formula; case; theory; result
pre-reaction complex of the gas-phase protolysis Ta(CH3O)3F2 + CH3OH → Ta(CH3O)4F + HF; spin singlet; ωB97X-D3(BJ); "r_H–F (bond formed during the reaction) 2.14 angstrom; Mayer bond index of the H-F bond that the reaction creates 0.00"
transition state for the gas-phase protolysis reaction TaCl2F3 + HCl → TaCl3F2 + HF; singlet-state reaction; ωB97X-D3(BJ); "H···F separation in the nascent bond 1.21 angstrom; MBO(H···F) for the bond being formed 0.38"
gas-phase conversion of TiF4 to TiBrF3 via protonolysis by HBr with release of HF; -; ωB97X-D3(BJ); "r(H–F) for the bond formed in the second product 0.93 angstrom; MBO of the newly formed H–F bond in product 2 0.97"
reactant complex of the protolysis reaction MoO2F2 + HN(CH3)2 → MoO2(N(CH3)2)F + HF in the gas phase; spin singlet; ωB97X-D3(BJ); "r_H–F (bond formed during the reaction) 2.47 angstrom; Mayer bond index of the H-F bond that the reaction creates 0.00"
pre-reaction complex of the gas-phase protolysis InCl2F + HCl → InCl3 + HF; spin singlet; ωB97X-D3(BJ); "r_H–F (bond formed during the reaction) 1.90 angstrom; Mayer bond index of the H-F bond that the reaction creates 0.05"
pre-reaction complex of the gas-phase protolysis InF3 + HBr → InBrF2 + HF; spin singlet; ωB97X-D3(BJ); "r_H–F (bond formed during the reaction) 2.30 angstrom; Mayer bond index of the H-F bond that the reaction creates 0.02"
post-reactive complex in the gas-phase reaction of Ir(CH3O)2F4 with CH3OH to give Ir(CH3O)3F3 and HF; spin-3/2 state; ωB97X-D3(BJ); "r_H–F (bond formed during the reaction) 0.95 angstrom; Mayer bond index of the H-F bond that the reaction creates 0.91"
transition state for the gas-phase protolysis reaction NbF5 + HBr → NbBrF4 + HF; singlet-state reaction; ωB97X-D3(BJ); "H···F separation in the nascent bond 1.23 angstrom; MBO(H···F) for the bond being formed 0.35"